Computed values

α-cristobalite SiO₂(101) surface with 4.9 single silanol groups per nm², O atom (in C10H28GeO2SbSi2; bonded to C and Ge; accepting an H bond from O; one of 2 alike) of the adsorbed product of the step O-Ge(OEt)3* + Sb(SiMe3)3 → O-Ge(OEt)2(Sb(SiMe3)2)* + SiMe3(OEt) (earlier: Ge(OEt)4 binds at O-H and loses OEt as EtOH), surface coverage 0.61 nm⁻² by HSE06 ΔSCF on r²SCAN+rVV10 geometries (remark: its lab check passed, but had no case like this; the product may have lower forms; less sure, as electrons probably drifted into a level that the hole pulls down) -> O 1s binding energy (referenced to the vacuum level of the adsorbate-free surface, calibrated to one measured line) 537.46 eV, ΔBE(O 1s) vs. the substrate peak -0.49 eV
hydroxylated anatase TiO2(001), with 4.7 terminal OH per nm², surface O atom (bonded to 2 Ti, and to Mo of the adsorbate; 0.9 Å below the adsorbate-free surface's top heavy atom) beside intact adsorbed MoF6, coverage 0.78 per nm² by r²SCAN ΔSCF on r²SCAN+rVV10 geometries (remark: its lab check passed, but had no case like this; the real surface's full reconstruction is left out; at best metastable, as a reacted form is lower) -> O 1s binding energy (referenced to the vacuum level of the adsorbate-free surface, calibrated to one measured line) 536.98 eV, ΔBE(O 1s) vs. the substrate peak 1.33 eV, O 1s initial-state shift vs. the substrate line 1.01 eV, screening component of the substrate-referenced oxygen 1s binding-energy shift 0.32 eV
a-HfO₂ with OH coverage of 6.7 nm⁻², O atom (in C4H10O3P; bonded to P, and to Hf of the surface) of reacted BuPO3H2 (split into C4H10O3P (on Hf) and H (on O)), surface coverage 0.42 nm⁻² by r²SCAN ΔSCF on r²SCAN+rVV10 geometries (remark: its lab check passed, but had no case like this; one small patch, and a learned potential made the glass; other products may be lower) -> O 1s binding energy (referenced to the vacuum level of the adsorbate-free surface, calibrated to one measured line) 535.77 eV, ΔBE(O 1s) vs. the substrate peak 1.42 eV, O 1s initial-state shift vs. the substrate line 0.42 eV, screening component of the substrate-referenced oxygen 1s binding-energy shift 1.00 eV
hydroxylated α-Al₂O₃(0001) slab carrying 15.3 bridging OH groups per square nanometer of surface, surface O atom (bonded to H and 2 Al, and to Al of the adsorbate; 0.1 Å above the adsorbate-free surface's top heavy atom; one of 2 alike) beside the adsorbed product of the step O-H* + AlBr3 → O-AlBr2* + HBr, surface coverage 0.73 nm⁻² by r²SCAN ΔSCF on r²SCAN+rVV10 geometries (remark: its lab check passed, but had no case like this; the product may have lower forms) -> O 1s binding energy (referenced to the vacuum level of the adsorbate-free surface, calibrated to one measured line) 536.58 eV, ΔBE(O 1s) vs. the substrate peak 2.34 eV, O 1s initial-state shift vs. the substrate line 1.80 eV, screening component of the substrate-referenced oxygen 1s binding-energy shift 0.54 eV